First-principles data

| Formula | System | Theory | Remark | Shortest bond from adsorbate Mo to surface F [Å] | Largest-magnitude change in Mo-Cl bond length on adsorption (signed) [Å] | Largest-magnitude change in Mo-O bond length on adsorption (signed) [Å] |
|---|---|---|---|---|---|---|
| MoOCl4 adsorbed on the fluorinated m-HfO2(-111) surface with a surface F density of 18.3 nm⁻² | non-dissociative adsorption, θ = 0.76 nm⁻² | r2SCAN+rVV10 | the surface is metastable, as it has a lower form | 2.46 | 0.050 | -0.003 |